Computed values

a-Ga-Zn-O (cation ratio Ga:Zn = 5:1), O atom (neighbours Ga at 1.86 Å (which has 3 O), Ga at 1.86 Å (5 O), Ga at 2.00 Å (6 O); 2.69 Å from the defect) at an O vacancy (charge +1; the missing O was bonded to 3 Ga; nearest metals Ga at 1.7 Å, Ga at 1.9 Å, Ga at 2.1 Å, Ga at 2.8 Å and Zn at 3.1 Å) by LAK on r²SCAN geometries (remark: not checked against measurements; a learned potential made the glass; this form is never the stable one in HSE06) → isotropic hyperfine interaction constant of the ¹⁷O nucleus -53.9 MHz, principal ¹⁷O HFCC (smallest in magnitude) -46.9 MHz, ¹⁷O hyperfine coupling Ayy (intermediate-magnitude principal value) -47.1 MHz, oxygen-17 principal hyperfine parameter A of largest magnitude -67.8 MHz
a-Ga-Zn-O (cation ratio Ga:Zn = 1:1), O atom (neighbours Ga at 1.82 Å (which has 4 O), Zn at 1.88 Å (4 O), Zn at 1.93 Å (4 O); 2.53 Å from the defect) at an O vacancy holding two H (charge +1; as two H on metals; the missing O was bonded to 2 Ga and 1 Zn; nearest metals Ga at 2.0 Å, Zn at 2.0 Å, Ga at 2.4 Å, Zn at 3.1 Å and Ga at 3.2 Å) by LAK on r²SCAN geometries (remark: a learned potential made the glass; the structure isn't a minimum in HSE06; this form is never the stable one in HSE06) → isotropic hyperfine interaction constant of the ¹⁷O nucleus -27.2 MHz, principal ¹⁷O HFCC (smallest in magnitude) -14.4 MHz, ¹⁷O hyperfine coupling Ayy (intermediate-magnitude principal value) -14.9 MHz, oxygen-17 principal hyperfine parameter A of largest magnitude -52.4 MHz
melt-quenched amorphous InGaZnO4 (quench rate 270 K/ps), O atom (neighbours Ga at 1.82 Å (which has 3 O), Ga at 1.83 Å (4 O), Zn at 2.02 Å (5 O); 2.79 Å from the defect) at an O vacancy (charge +1; the missing O was bonded to 1 Ga and 2 Zn; nearest metals Ga at 1.6 Å, Zn at 2.0 Å, Zn at 2.4 Å, Ga at 2.7 Å and Ga at 2.7 Å) by r²SCAN (remark: not checked against measurements; a learned potential made the glass; this form is never the stable one in HSE06) → isotropic hyperfine interaction constant of the ¹⁷O nucleus -65.2 MHz, principal ¹⁷O HFCC (smallest in magnitude) -56.6 MHz, ¹⁷O hyperfine coupling Ayy (intermediate-magnitude principal value) -57.1 MHz, oxygen-17 principal hyperfine parameter A of largest magnitude -81.8 MHz
amorphous Ga2O3, O atom (neighbours Ga at 1.88 Å (which has 3 O), Ga at 1.97 Å (5 O), Ga at 2.03 Å (4 O); 2.02 Å from the defect) at an O vacancy holding one H (charge 0; as H on metal; the missing O was bonded to 3 Ga; nearest metals Ga at 1.8 Å, Ga at 1.8 Å, Ga at 1.9 Å, Ga at 3.1 Å and Ga at 3.7 Å) by HSE06 on r²SCAN geometries (remark: not checked against measurements; a learned potential made the glass; this form is never the stable one in HSE06) → isotropic hyperfine interaction constant of the ¹⁷O nucleus -48.8 MHz, principal ¹⁷O HFCC (smallest in magnitude) -40.5 MHz, ¹⁷O hyperfine coupling Ayy (intermediate-magnitude principal value) -40.8 MHz, oxygen-17 principal hyperfine parameter A of largest magnitude -65.1 MHz
amorphous mixed oxide of indium, gallium and zinc in the atomic proportions 3:1:2, O atom (neighbours Ga at 1.85 Å (which has 3 O), In at 2.17 Å (6 O), In at 2.22 Å (6 O); 3.18 Å from the defect) at an O vacancy (charge +1; the missing O was bonded to 2 In, 1 Ga and 1 Zn; nearest metals Ga at 1.8 Å, In at 2.2 Å, In at 2.6 Å, Zn at 2.7 Å and Ga at 3.7 Å) by LAK on r²SCAN geometries (remark: not checked against measurements; a learned potential made the glass; it may ionize in a larger cell; this form is never the stable one in HSE06) → isotropic hyperfine interaction constant of the ¹⁷O nucleus -47.4 MHz, principal ¹⁷O HFCC (smallest in magnitude) -37.2 MHz, ¹⁷O hyperfine coupling Ayy (intermediate-magnitude principal value) -37.3 MHz, oxygen-17 principal hyperfine parameter A of largest magnitude -67.9 MHz
amorphous mixed oxide of indium, gallium and zinc in the atomic proportions 1:1:4, O atom (neighbours Zn at 1.97 Å (which has 5 O), Zn at 1.97 Å (4 O), Zn at 2.00 Å (4 O); H at 2.26 Å; 2.26 Å from the defect) with the most spin in its sphere at interstitial H (charge 0; as H on metal; nearest metals Zn at 1.8 Å, Zn at 1.9 Å, Zn at 2.9 Å, Zn at 2.9 Å and Ga at 3.2 Å) by LAK on r²SCAN geometries (remark: a learned potential made the glass; this form is never the stable one in HSE06) → isotropic hyperfine interaction constant of the ¹⁷O nucleus -75.0 MHz, principal ¹⁷O HFCC (smallest in magnitude) -31.0 MHz, ¹⁷O hyperfine coupling Ayy (intermediate-magnitude principal value) -31.0 MHz, oxygen-17 principal hyperfine parameter A of largest magnitude -165 MHz
amorphous Ga-Zn oxide (Ga:Zn = 2:1), O atom (neighbours Ga at 1.85 Å (which has 3 O), Ga at 1.87 Å (4 O), Ga at 1.99 Å (5 O); 3.48 Å from the defect) at an O vacancy (charge +1; the missing O was bonded to 2 Ga and 1 Zn; nearest metals Ga at 1.8 Å, Zn at 2.4 Å, Ga at 3.0 Å, Ga at 3.1 Å and Ga at 3.2 Å) by HSE06 on r²SCAN geometries (remark: not checked against measurements; a learned potential made the glass; this form is never the stable one in HSE06) → isotropic hyperfine interaction constant of the ¹⁷O nucleus -56.9 MHz, principal ¹⁷O HFCC (smallest in magnitude) -47.0 MHz, ¹⁷O hyperfine coupling Ayy (intermediate-magnitude principal value) -47.2 MHz, oxygen-17 principal hyperfine parameter A of largest magnitude -76.5 MHz
amorphous In-Ga-Zn oxide (In:Ga:Zn = 1:3:2), O atom (neighbours Ga at 1.90 Å (which has 3 O), Ga at 1.92 Å (5 O), Zn at 2.04 Å (4 O); 3.08 Å from the defect) at an O vacancy holding one H (charge 0; as H on metal; the missing O was bonded to 2 Ga and 1 Zn; nearest metals Ga at 1.6 Å, Ga at 1.9 Å, Zn at 2.2 Å, Ga at 3.2 Å and Ga at 3.3 Å) by HSE06 on r²SCAN geometries (remark: not checked against measurements; a learned potential made the glass; this form is never the stable one in HSE06) → isotropic hyperfine interaction constant of the ¹⁷O nucleus -48.8 MHz, principal ¹⁷O HFCC (smallest in magnitude) -32.1 MHz, ¹⁷O hyperfine coupling Ayy (intermediate-magnitude principal value) -32.2 MHz, oxygen-17 principal hyperfine parameter A of largest magnitude -82.2 MHz
amorphous Ga-Zn oxide (Ga:Zn = 1:5), O atom (neighbours Zn at 1.94 Å (which has 4 O), Zn at 1.99 Å (4 O), Zn at 2.00 Å (4 O), Ga at 2.09 Å (5 O); 2.42 Å from the defect) at interstitial H (charge 0; as H on metal; nearest metals Zn at 1.7 Å, Zn at 1.7 Å, Zn at 2.4 Å, Ga at 3.0 Å and Ga at 3.3 Å) by r²SCAN (remark: a learned potential made the glass; this form is never the stable one in HSE06) → isotropic hyperfine interaction constant of the ¹⁷O nucleus -23.4 MHz, principal ¹⁷O HFCC (smallest in magnitude) -3.3 MHz, ¹⁷O hyperfine coupling Ayy (intermediate-magnitude principal value) -3.5 MHz, oxygen-17 principal hyperfine parameter A of largest magnitude -63.3 MHz
a-Ga-Zn-O (cation ratio Ga:Zn = 1:2), O atom (neighbours Ga at 1.85 Å (which has 4 O), Zn at 1.95 Å (4 O), Zn at 1.97 Å (4 O); 4.94 Å from the defect) at an O vacancy holding one H (charge 0; as H on metal; the missing O was bonded to 4 Zn; nearest metals Zn at 1.7 Å, Zn at 2.0 Å, Zn at 2.3 Å, Zn at 2.7 Å and Zn at 3.2 Å) by LAK on r²SCAN geometries (remark: not checked against measurements; a learned potential made the glass; it may ionize in a larger cell; this form is never the stable one in HSE06) → isotropic hyperfine interaction constant of the ¹⁷O nucleus -73.6 MHz, principal ¹⁷O HFCC (smallest in magnitude) -64.2 MHz, ¹⁷O hyperfine coupling Ayy (intermediate-magnitude principal value) -65.0 MHz, oxygen-17 principal hyperfine parameter A of largest magnitude -91.5 MHz
amorphous mixed oxide of indium, gallium and zinc in the atomic proportions 1:1:2, O atom (neighbours Zn at 1.99 Å (which has 4 O), Zn at 2.06 Å (4 O), In at 2.10 Å (5 O), In at 2.12 Å (4 O); 2.98 Å from the defect) at an O vacancy holding one H (charge 0; as H on metal; the missing O was bonded to 1 In and 3 Zn; nearest metals Zn at 1.7 Å, In at 1.9 Å, Zn at 2.1 Å, Zn at 2.6 Å and Zn at 3.5 Å) by HSE06 on r²SCAN geometries (remark: not checked against measurements; a learned potential made the glass; it may ionize in a larger cell; this form is never the stable one in HSE06) → isotropic hyperfine interaction constant of the ¹⁷O nucleus -55.3 MHz, principal ¹⁷O HFCC (smallest in magnitude) -46.5 MHz, ¹⁷O hyperfine coupling Ayy (intermediate-magnitude principal value) -46.6 MHz, oxygen-17 principal hyperfine parameter A of largest magnitude -72.8 MHz
a-In-Zn-O (cation ratio In:Zn = 1:2), O atom (neighbours Zn at 1.95 Å (which has 4 O), Zn at 2.03 Å (5 O), In at 2.11 Å (4 O), In at 2.23 Å (6 O); 3.04 Å from the defect) at an O vacancy (charge +1; the missing O was bonded to 2 In and 2 Zn; nearest metals In at 2.0 Å, Zn at 2.3 Å, Zn at 2.5 Å, In at 2.7 Å and Zn at 3.2 Å) by r²SCAN (remark: not checked against measurements; a learned potential made the glass; it may ionize in a larger cell; this form is never the stable one in HSE06) → isotropic hyperfine interaction constant of the ¹⁷O nucleus -49.4 MHz, principal ¹⁷O HFCC (smallest in magnitude) -38.5 MHz, ¹⁷O hyperfine coupling Ayy (intermediate-magnitude principal value) -39.0 MHz, oxygen-17 principal hyperfine parameter A of largest magnitude -70.7 MHz
amorphous In-Ga-Zn oxide (In:Ga:Zn = 10:1:1), O atom (neighbours Zn at 2.10 Å (which has 5 O), In at 2.10 Å (5 O), In at 2.20 Å (5 O), In at 2.27 Å (6 O); 2.49 Å from the defect) at interstitial H (charge 0; as H on metal; nearest metals Zn at 1.8 Å, In at 2.4 Å, Ga at 2.7 Å, In at 3.0 Å and Ga at 3.1 Å) by r²SCAN (remark: a learned potential made the glass; this form is never the stable one in HSE06) → isotropic hyperfine interaction constant of the ¹⁷O nucleus -15.0 MHz, principal ¹⁷O HFCC (smallest in magnitude) -2.8 MHz, ¹⁷O hyperfine coupling Ayy (intermediate-magnitude principal value) -2.9 MHz, oxygen-17 principal hyperfine parameter A of largest magnitude -39.3 MHz
a-In-Zn-O (cation ratio In:Zn = 1:5), O atom (neighbours Zn at 1.96 Å (which has 3 O), Zn at 2.00 Å (3 O), Zn at 2.08 Å (4 O), In at 2.46 Å (6 O), In at 2.63 Å (6 O); 2.84 Å from the defect) with the most spin in its sphere at an O vacancy (charge +1; the missing O was bonded to 4 Zn; nearest metals Zn at 1.8 Å, Zn at 1.9 Å, Zn at 2.0 Å, Zn at 2.5 Å and Zn at 3.2 Å) by r²SCAN (remark: not checked against measurements; a learned potential made the glass; this form is never the stable one in HSE06) → isotropic hyperfine interaction constant of the ¹⁷O nucleus -57.9 MHz, principal ¹⁷O HFCC (smallest in magnitude) -40.2 MHz, ¹⁷O hyperfine coupling Ayy (intermediate-magnitude principal value) -40.5 MHz, oxygen-17 principal hyperfine parameter A of largest magnitude -92.8 MHz
amorphous mixed oxide of indium, gallium and zinc in the atomic proportions 2:1:2, O atom (neighbours In at 2.08 Å (which has 5 O), In at 2.09 Å (5 O), In at 2.18 Å (6 O); 2.96 Å from the defect) at an O vacancy (charge +1; the missing O was bonded to 3 In and 1 Ga; nearest metals Ga at 1.8 Å, In at 2.4 Å, In at 2.4 Å, In at 2.5 Å and Ga at 3.6 Å) by HSE06 on r²SCAN geometries (remark: not checked against measurements; a learned potential made the glass; this form is never the stable one in HSE06) → isotropic hyperfine interaction constant of the ¹⁷O nucleus -44.2 MHz, principal ¹⁷O HFCC (smallest in magnitude) -35.5 MHz, ¹⁷O hyperfine coupling Ayy (intermediate-magnitude principal value) -36.2 MHz, oxygen-17 principal hyperfine parameter A of largest magnitude -60.8 MHz
a-In-Zn-O (cation ratio In:Zn = 1:3), O atom (neighbours In at 2.15 Å (which has 5 O), In at 2.21 Å (5 O), In at 2.23 Å (6 O), In at 2.24 Å (6 O); 3.13 Å from the defect) at an O vacancy (charge +1; the missing O was bonded to 2 In and 2 Zn; nearest metals Zn at 1.8 Å, In at 2.1 Å, Zn at 2.2 Å, In at 2.9 Å and Zn at 3.0 Å) by LAK on r²SCAN geometries (remark: not checked against measurements; a learned potential made the glass; it may ionize in a larger cell; this form is never the stable one in HSE06) → isotropic hyperfine interaction constant of the ¹⁷O nucleus -58.3 MHz, principal ¹⁷O HFCC (smallest in magnitude) -48.3 MHz, ¹⁷O hyperfine coupling Ayy (intermediate-magnitude principal value) -48.6 MHz, oxygen-17 principal hyperfine parameter A of largest magnitude -78.1 MHz